DFT results

[r2SCAN ΔSCF on r2SCAN+rVV10 geometries] a-SiO2 (4.1 OH/nm²), C atom (in a molecule with no bond to the surface; bonded to O and 2 C; one of 2 alike) of intact adsorbed hexafluoroacetylacetone (enol), coverage 0.69 × 10¹⁴ cm⁻² (remark: its lab check passed, but had no case like this; one small patch, and a learned potential made the glass; the surface is metastable, as it has a lower form): core-level C 1s binding energy (from the vacuum level of the adsorbate-free surface, calibrated to one measured line) = 293.72 eV
[r2SCAN ΔSCF on r2SCAN+rVV10 geometries] 0.5 ML O(3-fold hollow)/Mo(110)-(2×1), C atom (in C8H10O2Ru; bonded to O and Ru) of reacted tricarbonyl(2,3-dimethylbutadiene)ruthenium (split into C8H10O2Ru (on Mo and O) and CO (on Mo)), coverage 0.89 × 10¹⁴ cm⁻² (remark: its lab check passed, but had no case like this; other products may be lower): core-level C 1s binding energy (from the Fermi level, calibrated to one measured line) = 286.46 eV